Simulation summary

1. diamond cubic Si (Fd-3m), Zn on Si's site next to interstitial C, net spin 1 μB at charge -1 and 0 μB at charge -2, in a metastable form at charge -1: HISS (remark: the same atoms are lower as another defect) mass-weighted displacement ΔQ between the charge states (-1/-2) 0.97 amu^½ Å, largest displacement of an atom between the charge states (-1/-2) 0.10 Å
2. 4H-silicon carbide, C on the Si site paired with a Si vacancy, Si h site and Si k site, spin polarization 0 μB at q=0, 1 μB at q=-1, metastable atomic arrangement at q=-1: DD-r2SCAN (remark: the spin is unsure; may be a broken-symmetry spin state) mass-weighted displacement ΔQ between the charge states (0/-1) 0.87 amu^½ Å, largest displacement of an atom between the charge states (0/-1) 0.13 Å
3. InGaZnO4 (IGZO) (#10), Mg on the Zn site paired with N on the O site, cation-ordered structure, O site coordinated by 2 Ga + 2 Zn, average distance 1.99 Å, total magnetic moment 1 μB for q = +2 and 0 μB for q = +1, metastable configuration for q = +1: HISS (remark: one charge is never the lowest (negative U); the pair isn't bound at some charges) mass-weighted displacement ΔQ between the charge states (+2/+1) 2.67 amu^½ Å, largest displacement of an atom between the charge states (+2/+1) 0.17 Å
4. monoclinic hafnium oxide (#14), H in an interstitial position paired with the O self-interstitial, spin state with total moment 1 μB for defect charge 0 and 0 μB for defect charge -1: HSE (remark: one charge is never the lowest (negative U)) mass-weighted displacement ΔQ between the charge states (0/-1) 3.55 amu^½ Å, largest displacement of an atom between the charge states (0/-1) 0.21 Å
5. low quartz (silica), P on the Si site paired with P on the Si site, spin state with total moment 0 μB for defect charge +2 and 1 μB for defect charge +1: HISS (remark: one charge is never the lowest (negative U); the pair isn't bound at some charges) mass-weighted displacement ΔQ between the charge states (+2/+1) 5.52 amu^½ Å, largest displacement of an atom between the charge states (+2/+1) 0.62 Å
6. AlN (aluminum nitride), Sb on the N site, spin state with total moment 3 μB for defect charge +3 and 2 μB for defect charge +2: r²SCAN (remark: the spin is unsure) mass-weighted displacement ΔQ between the charge states (+3/+2) 1.42 amu^½ Å, largest displacement of an atom between the charge states (+3/+2) 0.09 Å
7. GaN (gallium nitride), Cd on the Ga site paired with a Ga vacancy, net magnetization 2 μB (q = 0), 3 μB (q = -1), metastable geometry for q = 0: r²SCAN (remark: the same atoms are lower as another defect; may be a broken-symmetry spin state; the spin is unsure) mass-weighted displacement ΔQ between the charge states (0/-1) 1.26 amu^½ Å, largest displacement of an atom between the charge states (0/-1) 0.10 Å